DFT (r2SCAN) gives LiCaGa (P-6m2) a V/N of 23.3 A^3/atom.